Simulation summary

DD-PBE0 on HSE06 geometries gives La on Hf's site next to S on O's site in monoclinic HfO2 (P21/c) (charge 0, spin 1/2, on the O site with 3 Hf at a mean 2.08 Å, about C1 symmetry, nucleus: Hf with 6 O at 2.05 to 2.20 Å and 1 S at 2.49 Å, 2.49 Å from the atom with the most spin) (remark: this charge is never the stable one; the isotropic part lacks core polarization) a Hf-177 isotropic HFCC of -11.6 MHz and a ¹⁷⁷Hf dipolar HFC A_dip (A∥ = A_iso + 2A_dip) of -0.61 MHz.